DFT results

[r2SCAN] low-density amorphous structure of InGaZnO4 at 4.75 grams per cubic centimetre, O atom (bonded to 1 In, 2 Ga and 1 Zn at 1.87 to 2.33 Å), defect-free quenched configuration #1 (remark: such values missed their lab check; a learned potential made the glass): ¹⁷O quadrupole coupling C_Q (eQV_zz/h) = -3.09 MHz, EFG asymmetry parameter η = 0.83
[HSE06 on r2SCAN geometries] amorphous In-Ga-Zn-O (In:Ga:Zn = 4:2:3), O atom (bonded to 2 In and 1 Ga; 2.70 Å from the defect) at interstitial H (charge -1; as a hydroxyl; nearest metals In at 2.6 Å, In at 2.7 Å, In at 2.8 Å, In at 2.8 Å and Zn at 3.1 Å) (remark: such values missed their lab check; a learned potential made the glass; it may ionize in a larger cell; metals trap two of the electrons, and in HSE06 such forms are almost never as stable as charge +1; includes a lasting rearrangement of the glass): ¹⁷O quadrupole coupling C_Q (eQV_zz/h) = 5.44 MHz
[LAK on r2SCAN geometries] amorphous In-Ga-Zn-O (In:Ga:Zn = 2:1:1), O atom (of a hydroxyl; neighbours Ga at 2.02 Å (which has 3 O), In at 2.19 Å (5 O), In at 2.29 Å (7 O); H at 1.043 Å; 1.04 Å from the defect) at interstitial H (charge -1; as a hydroxyl; nearest metals Ga at 2.4 Å, In at 2.7 Å, In at 2.7 Å, In at 2.8 Å and In at 2.8 Å) (remark: such values missed their lab check; a learned potential made the glass; metals trap two of the electrons, and in HSE06 such forms are almost never as stable as charge +1): ¹⁷O quadrupole coupling C_Q (eQV_zz/h) = 3.24 MHz, EFG asymmetry parameter η = 0.74
[HSE06 on r2SCAN geometries] amorphous In-Ga-Zn-O (In:Ga:Zn = 1:1:4), O atom (bonded to 1 Ga and 2 Zn; 2.83 Å from the defect) at an O vacancy holding two H (charge 0; as two H on metals; the missing O was bonded to 1 In and 3 Zn; nearest metals Zn at 1.9 Å, Zn at 2.1 Å, Zn at 2.3 Å, In at 2.6 Å and Zn at 3.1 Å) (remark: such values missed their lab check; a learned potential made the glass): ¹⁷O quadrupole coupling C_Q (eQV_zz/h) = 4.18 MHz